Computed values

We ran LDA on the (10-10) facet of trigonal La2Fe3 (P-3m1, no. 164) (10.5 Å film) and found that its net magnetic moment μ is 0.72 μB/atom. We ran PBEsol on monoclinic Mn2Fe3Pd (C2/m, no. 12) (remark: doubtful; without LO-TO splitting) and found that its maximum zone-center phonon frequency (no LO-TO splitting) is 264 cm⁻¹. We ran PBEsol on a neutral vacancy on the lanthanum sublattice (V_La) (site 3 of 5) in tetragonal La14YAl (P4/mmm, no. 123) (32-atom cell, from the pure elements) and found that its defect formation enthalpy ΔH_f is 1.53 eV. When the (11-20) facet of hexagonal ZrAuIn (P6_3/mmc, no. 194) (9.6 Å film) is calculated with BLYP, the computed bandgap energy is 0.00 eV.